Within HSE06-D3(BJ)//r2SCAN+rVV10, the reaction Co(C5H5)* + H2 → CoH(C5H5)* + H* (with that H on an atom that held the fragment) on methylated amorphous SiO2 (a model of SiOCH), with 2.8 Si-CH3 and 1.4 OH per nm², carrying the product of O-H* + CoCp2 → O-Co(C5H5)* + CpH (1.45 nm² cell) (remark: not checked against measurements; one patch of a glass that a learned potential made; the precursor's own reaction is doubtful; the slab may have a lower form) is found to have a ΔE_rxn (separated reactants → adsorbed products, surface annealed) of 0.63 eV.

The reaction N-H* + MoOCl4 → N-MoCl4(OH)* on TiN(111), with a full layer of NH in the places of the next N (0.93 nm² cell) was studied in r2SCAN+rVV10 (remark: not checked against measurements), where its reaction energy to the adsorbed products, relative to the separated reactants equals -1.64 eV.

The reaction OctSH → C8H17S* + H* (by S-H scission; OctSH = 1-octanethiol) on a-HfO2 with an OH site density of 6.7 sites/nm² (simulation cell cross-section 2.39 nm²) was studied in optB88-vdW//r2SCAN+rVV10 (remark: not checked against measurements; one patch of a glass that a learned potential made; the product is barely a minimum), where its reaction energy to the adsorbed products, relative to the separated reactants equals -1.24 eV.

The reaction Rh(acac)3 → C15H20O6Rh* + H* (by C-H scission; Rh(acac)3 = tris(acetylacetonato)rhodium) on bare copper(111) (simulation cell cross-section 1.48 nm²) was studied in r2SCAN+rVV10 (remark: not checked against measurements), where its reaction energy to the adsorbed products, relative to the separated reactants equals -1.14 eV.

Within rev-vdW-DF2//r2SCAN+rVV10, the reaction Ru(tmm)(CO)3 → Ru(tmm)(CO)3* (between the inhibitors; Ru(tmm)(CO)3 = tricarbonyl(trimethylenemethane)ruthenium) at a full inhibitor layer of (3-aminopropyl)triethoxysilane (bound by APTES → SiC9H22NO3* + ½ H2; 1.3 per nm²) on bare Ru(0001) (1.57 nm² cell) (remark: not checked against measurements) is found to have a reaction energy to the adsorbed products, relative to the separated reactants of -2.13 eV.

The reaction SiH2I2 → SiH2I* + I* at a full inhibitor layer of aniline (bound by aniline → C6H6N* + ½ H2; 2.7 per nm²), less one molecule per cell, on bare tungsten(110) (simulation cell cross-section 1.48 nm²) was studied in r2SCAN+rVV10 (remark: not checked against measurements; its electronic state is in doubt), where its reaction energy to the adsorbed products, relative to the separated reactants equals -4.64 eV.